Calculated properties

r2SCAN with HSE06 band edges predicts that Sb on ZnS(110) (remark: this method failed a lab check: a barrier's change between two contacts on one III–V crystal; this method failed a lab check: a barrier's change between two nitrides or other such compounds on Si or Ge) has an electron barrier of 1.39 eV and a hole barrier of 1.97 eV.
r2SCAN+rVV10 with HSE06 band edges gives R3m InSe(0001) on P42/mnm MgF2(101) a valence offset (film less substrate) of 4.61 eV and a conduction offset (film less substrate) of -3.89 eV.